{"formula": "monoclinic SnInPt₂Sr", "sg": "#11", "xc": "DFT-r2SCAN", "5d-projected electron count per Pt site in the occupied bands": 9.2, "barycentre of the filled part of the Pt 5d band referenced to the Fermi energy [eV]": -3.25, "5s-projected electron count per In site in the occupied bands": 1.4, "barycentre of the filled part of the In 5s band referenced to the Fermi energy [eV]": -5.79, "5p-projected electron count per In site in the occupied bands": 2.2, "barycentre of the filled part of the In 5p band referenced to the Fermi energy [eV]": -2.98}
{"formula": "orthorhombic ordered Zr₁.₅Ti₀.₅In", "sg": "#65", "xc": "DFT-r2SCAN", "4d-projected electron count per Zr site in the occupied bands": 3.1, "barycentre of the filled part of the Zr 4d band referenced to the Fermi energy [eV]": -1.39, "3d-projected electron count per Ti site in the occupied bands": 2.8, "barycentre of the filled part of the Ti 3d band referenced to the Fermi energy [eV]": -1.08, "5s-projected electron count per In site in the occupied bands": 1.1, "barycentre of the filled part of the In 5s band referenced to the Fermi energy [eV]": -6.00}
{"formula": "cubic ordered NbW₀.₅Mo₀.₅", "sg": "#216", "xc": "DFT-r2SCAN", "4d-projected electron count per Nb site in the occupied bands": 4.3, "barycentre of the filled part of the Nb 4d band referenced to the Fermi energy [eV]": -2.01, "5d-projected electron count per W site in the occupied bands": 4.8, "barycentre of the filled part of the W 5d band referenced to the Fermi energy [eV]": -2.19, "4d-projected electron count per Mo site in the occupied bands": 5.2, "barycentre of the filled part of the Mo 4d band referenced to the Fermi energy [eV]": -2.21}
{"formula": "monoclinic GaSc₆Te₃S₂", "sg": "#12", "xc": "DFT-r2SCAN", "3d-projected electron count per Sc site in the occupied bands": 1.9, "barycentre of the filled part of the Sc 3d band referenced to the Fermi energy [eV]": -2.75, "4s-projected electron count per Ga site in the occupied bands": 1.3, "barycentre of the filled part of the Ga 4s band referenced to the Fermi energy [eV]": -6.55, "4p-projected electron count per Ga site in the occupied bands": 2.8, "barycentre of the filled part of the Ga 4p band referenced to the Fermi energy [eV]": -1.68}
{"formula": "La2Pd4CuGe3", "sg": "P-4m2", "xc": "DFT-r2SCAN", "3d-projected electron count per Cu site in the occupied bands": 9.7, "barycentre of the filled part of the Cu 3d band referenced to the Fermi energy [eV]": -2.61, "4s-projected electron count per Ge site in the occupied bands": 1.4, "barycentre of the filled part of the Ge 4s band referenced to the Fermi energy [eV]": -8.86, "4p-projected electron count per Ge site in the occupied bands": 2.9, "barycentre of the filled part of the Ge 4p band referenced to the Fermi energy [eV]": -2.99}
{"formula": "trigonal Ba₃Po₂Se", "sg": "#164", "xc": "r2SCAN+rVV10", "5p-projected electron count per Ba site in the occupied bands": 6.0, "normalized first moment of the occupied Ba 5p projected density of states about the VBM [eV]": -12.82, "6p-projected electron count per Po site in the occupied bands": 5.4, "normalized first moment of the occupied Po 6p projected density of states about the VBM [eV]": -0.98, "4p-projected electron count per Se site in the occupied bands": 5.5, "normalized first moment of the occupied Se 4p projected density of states about the VBM [eV]": -1.60}
{"formula": "monoclinic AlAg₂Sr₈", "sg": "#8", "xc": "DFT-r2SCAN", "4d-projected electron count per Ag site in the occupied bands": 9.9, "barycentre of the filled part of the Ag 4d band referenced to the Fermi energy [eV]": -4.95, "3p-projected electron count per Al site in the occupied bands": 3.5, "barycentre of the filled part of the Al 3p band referenced to the Fermi energy [eV]": -0.93}
{"formula": "monoclinic C₂H₄O₆P₂Sn₂", "sg": "#14", "xc": "r2SCAN+rVV10", "5s-projected electron count per Sn site in the occupied bands": 1.7, "normalized first moment of the occupied Sn 5s projected density of states about the VBM [eV]": -3.32, "5p-projected electron count per Sn site in the occupied bands": 1.1, "normalized first moment of the occupied Sn 5p projected density of states about the VBM [eV]": -3.21, "1s-projected electron count per H site in the occupied bands": 0.7, "normalized first moment of the occupied H 1s projected density of states about the VBM [eV]": -5.57}
{"formula": "C11H19Cl4N3O2Sn", "sg": "P-1", "xc": "r2SCAN+rVV10", "5p-projected electron count per Sn site in the occupied bands": 1.1, "normalized first moment of the occupied Sn 5p projected density of states about the VBM [eV]": -3.29, "2p-projected electron count per C site in the occupied bands": 2.9, "normalized first moment of the occupied C 2p projected density of states about the VBM [eV]": -4.31, "2p-projected electron count per O site in the occupied bands": 4.7, "normalized first moment of the occupied O 2p projected density of states about the VBM [eV]": -2.65}
{"formula": "Zn2As2O7", "sg": "C2/c", "xc": "DFT-r2SCAN", "2p-projected electron count per O site in the occupied bands": 5.1, "normalized first moment of the occupied O 2p projected density of states about the VBM [eV]": -2.91}
{"formula": "trigonal CrLiNaCl₆", "sg": "#149", "xc": "r2SCAN+U", "3d-projected electron count per Cr site in the occupied bands": 4.4, "barycentre of the filled part of the Cr 3d band referenced to the Fermi energy [eV]": -2.36, "3p-projected electron count per Cl site in the occupied bands": 5.5, "barycentre of the filled part of the Cl 3p band referenced to the Fermi energy [eV]": -1.70}
{"formula": "TaMnP", "sg": "P-62m", "xc": "DFT-r2SCAN", "5d-projected electron count per Ta site in the occupied bands": 4.3, "barycentre of the filled part of the Ta 5d band referenced to the Fermi energy [eV]": -3.64, "3d-projected electron count per Mn site in the occupied bands": 5.9, "barycentre of the filled part of the Mn 3d band referenced to the Fermi energy [eV]": -2.67, "3p-projected electron count per P site in the occupied bands": 3.7, "barycentre of the filled part of the P 3p band referenced to the Fermi energy [eV]": -5.96}
{"formula": "K2TlTe2", "sg": "Ibam", "xc": "r2SCAN+rVV10", "3p-projected electron count per K site in the occupied bands": 6.0, "barycentre of the filled part of the K 3p band referenced to the Fermi energy [eV]": -14.61, "6s-projected electron count per Tl site in the occupied bands": 1.6, "barycentre of the filled part of the Tl 6s band referenced to the Fermi energy [eV]": -5.68, "6p-projected electron count per Tl site in the occupied bands": 1.6, "5s-projected electron count per Te site in the occupied bands": 1.8}
{"formula": "tetragonal Mn₈N", "sg": "#139", "xc": "DFT-r2SCAN", "3d-projected electron count per Mn site in the occupied bands": 5.6, "barycentre of the filled part of the Mn 3d band referenced to the Fermi energy [eV]": -3.47, "2p-projected electron count per N site in the occupied bands": 4.4, "barycentre of the filled part of the N 2p band referenced to the Fermi energy [eV]": -6.03}
{"formula": "monoclinic TaBiF₈", "sg": "#11", "xc": "r2SCAN+rVV10", "2p-projected electron count per F site in the occupied bands": 5.5, "normalized first moment of the occupied F 2p projected density of states about the VBM [eV]": -2.84}
{"formula": "GeMoTe6", "sg": "C2/m", "xc": "r2SCAN+rVV10", "4s-projected electron count per Ge site in the occupied bands": 1.6, "barycentre of the filled part of the Ge 4s band referenced to the Fermi energy [eV]": -8.69, "4p-projected electron count per Ge site in the occupied bands": 2.4, "4d-projected electron count per Mo site in the occupied bands": 5.3, "barycentre of the filled part of the Mo 4d band referenced to the Fermi energy [eV]": -3.01, "5s-projected electron count per Te site in the occupied bands": 1.9}
{"formula": "tetragonal GaNi₅B", "sg": "#123", "xc": "DFT-r2SCAN", "3d-projected electron count per Ni site in the occupied bands": 8.8, "barycentre of the filled part of the Ni 3d band referenced to the Fermi energy [eV]": -1.98, "4s-projected electron count per Ga site in the occupied bands": 1.3, "barycentre of the filled part of the Ga 4s band referenced to the Fermi energy [eV]": -7.69, "4p-projected electron count per Ga site in the occupied bands": 2.6, "barycentre of the filled part of the Ga 4p band referenced to the Fermi energy [eV]": -4.21}
{"formula": "hexagonal Ga₃PdY₃Ge₂", "sg": "#189", "xc": "DFT-r2SCAN", "4p-projected electron count per Ga site in the occupied bands": 2.2, "barycentre of the filled part of the Ga 4p band referenced to the Fermi energy [eV]": -3.59, "4s-projected electron count per Ge site in the occupied bands": 1.3, "barycentre of the filled part of the Ge 4s band referenced to the Fermi energy [eV]": -9.08, "4p-projected electron count per Ge site in the occupied bands": 2.9, "barycentre of the filled part of the Ge 4p band referenced to the Fermi energy [eV]": -3.12}
{"formula": "monoclinic TiUO₅", "sg": "#15", "xc": "DFT-r2SCAN", "6d-projected electron count per U site in the occupied bands": 1.6, "normalized first moment of the occupied U 6d projected density of states about the VBM [eV]": -3.35, "5f-projected electron count per U site in the occupied bands": 2.4, "normalized first moment of the occupied U 5f projected density of states about the VBM [eV]": -2.06, "3d-projected electron count per Ti site in the occupied bands": 1.9, "normalized first moment of the occupied Ti 3d projected density of states about the VBM [eV]": -3.11}
{"formula": "monoclinic ULa₂Rb₂S₆", "sg": "#12", "xc": "r2SCAN+rVV10", "5f-projected electron count per U site in the occupied bands": 2.9, "normalized first moment of the occupied U 5f projected density of states about the VBM [eV]": -0.70, "3p-projected electron count per S site in the occupied bands": 4.8, "normalized first moment of the occupied S 3p projected density of states about the VBM [eV]": -2.47}
{"formula": "Zr4CuAs", "sg": "P4/mcc", "xc": "DFT-r2SCAN", "4p-projected electron count per As site in the occupied bands": 3.6, "barycentre of the filled part of the As 4p band referenced to the Fermi energy [eV]": -4.19}
{"formula": "Be2Am2GeO7", "sg": "P-421m", "xc": "DFT-r2SCAN", "4p-projected electron count per Ge site in the occupied bands": 1.0, "normalized first moment of the occupied Ge 4p projected density of states about the VBM [eV]": -6.32, "2p-projected electron count per O site in the occupied bands": 4.9, "normalized first moment of the occupied O 2p projected density of states about the VBM [eV]": -4.21}
{"formula": "Ba2LaNpS6", "sg": "P21/c", "xc": "r2SCAN+rVV10", "5f-projected electron count per Np site in the occupied bands": 3.9, "normalized first moment of the occupied Np 5f projected density of states about the VBM [eV]": -1.11, "3p-projected electron count per S site in the occupied bands": 4.8, "normalized first moment of the occupied S 3p projected density of states about the VBM [eV]": -1.82}
{"formula": "tetragonal Ni₂ThB₂C", "sg": "#139", "xc": "DFT-r2SCAN", "6d-projected electron count per Th site in the occupied bands": 2.5, "barycentre of the filled part of the Th 6d band referenced to the Fermi energy [eV]": -3.75, "5f-projected electron count per Th site in the occupied bands": 0.6, "barycentre of the filled part of the Th 5f band referenced to the Fermi energy [eV]": -2.42, "3d-projected electron count per Ni site in the occupied bands": 8.7, "barycentre of the filled part of the Ni 3d band referenced to the Fermi energy [eV]": -2.44}
{"formula": "Ni2FeAl", "sg": "Fm-3m", "xc": "DFT-r2SCAN", "3d-projected electron count per Ni site in the occupied bands": 8.9, "barycentre of the filled part of the Ni 3d band referenced to the Fermi energy [eV]": -2.37, "3d-projected electron count per Fe site in the occupied bands": 6.6, "barycentre of the filled part of the Fe 3d band referenced to the Fermi energy [eV]": -3.60, "3p-projected electron count per Al site in the occupied bands": 2.8, "barycentre of the filled part of the Al 3p band referenced to the Fermi energy [eV]": -4.09}
{"formula": "triclinic C₁₆H₁₄N₂S₃", "sg": "#2", "xc": "r2SCAN+rVV10", "2p-projected electron count per C site in the occupied bands": 2.8, "normalized first moment of the occupied C 2p projected density of states about the VBM [eV]": -5.04, "1s-projected electron count per H site in the occupied bands": 0.7, "normalized first moment of the occupied H 1s projected density of states about the VBM [eV]": -6.12, "2p-projected electron count per N site in the occupied bands": 3.6, "normalized first moment of the occupied N 2p projected density of states about the VBM [eV]": -3.48}
{"formula": "monoclinic YSb₃S₆", "sg": "#11", "xc": "r2SCAN+rVV10", "4d-projected electron count per Y site in the occupied bands": 1.8, "5s-projected electron count per Sb site in the occupied bands": 1.9, "normalized first moment of the occupied Sb 5s projected density of states about the VBM [eV]": -8.43, "5p-projected electron count per Sb site in the occupied bands": 2.4, "3p-projected electron count per S site in the occupied bands": 4.6, "normalized first moment of the occupied S 3p projected density of states about the VBM [eV]": -2.83}
{"formula": "monoclinic K₃EuAs₂O₈", "sg": "#11", "xc": "DFT-r2SCAN", "4s-projected electron count per As site in the occupied bands": 0.5, "normalized first moment of the occupied As 4s projected density of states about the VBM [eV]": -7.73, "4p-projected electron count per As site in the occupied bands": 1.2, "normalized first moment of the occupied As 4p projected density of states about the VBM [eV]": -4.30, "2p-projected electron count per O site in the occupied bands": 5.0, "normalized first moment of the occupied O 2p projected density of states about the VBM [eV]": -1.97}
{"formula": "triclinic SnPtRh₃", "sg": "#2", "xc": "DFT-r2SCAN", "4d-projected electron count per Rh site in the occupied bands": 8.3, "barycentre of the filled part of the Rh 4d band referenced to the Fermi energy [eV]": -2.59, "5d-projected electron count per Pt site in the occupied bands": 8.9, "barycentre of the filled part of the Pt 5d band referenced to the Fermi energy [eV]": -3.58, "5s-projected electron count per Sn site in the occupied bands": 1.3, "barycentre of the filled part of the Sn 5s band referenced to the Fermi energy [eV]": -8.54}
{"formula": "Y6ZnTe2", "sg": "Pnma", "xc": "r2SCAN+rVV10", "5p-projected electron count per Te site in the occupied bands": 4.5, "barycentre of the filled part of the Te 5p band referenced to the Fermi energy [eV]": -4.20}
{"formula": "La2RhIr3P4", "sg": "P-4m2", "xc": "DFT-r2SCAN", "5d-projected electron count per Ir site in the occupied bands": 7.9, "barycentre of the filled part of the Ir 5d band referenced to the Fermi energy [eV]": -3.60, "3p-projected electron count per P site in the occupied bands": 3.5, "barycentre of the filled part of the P 3p band referenced to the Fermi energy [eV]": -4.90}
{"formula": "monoclinic Sn₆Au₂AgPt", "sg": "#14", "xc": "DFT-r2SCAN", "5d-projected electron count per Pt site in the occupied bands": 9.0, "barycentre of the filled part of the Pt 5d band referenced to the Fermi energy [eV]": -3.84, "4d-projected electron count per Ag site in the occupied bands": 9.7, "barycentre of the filled part of the Ag 4d band referenced to the Fermi energy [eV]": -5.46, "5d-projected electron count per Au site in the occupied bands": 9.6, "barycentre of the filled part of the Au 5d band referenced to the Fermi energy [eV]": -5.02}